Calculated properties

freestanding (001)-oriented HfO₂ thin film 6 cation layers thick, cut from the ferroelectric orthorhombic Pca2_1 phase, polar axis c, 1×2 cell, with 2 × (OH⁻ added on the positive face and H⁺ added on the negative face), doped with 2 Lu for Hf and 1 O vacancy per 52 Å² cell, dopants in the outermost cation layer at the polarization's negative face; r2SCAN on r2SCAN+rVV10 geometries (remark: the same calculation in r2SCAN+rVV10 missed its lab check); segregation energy from the film's middle (negative if favorable): -0.084 eV per Lu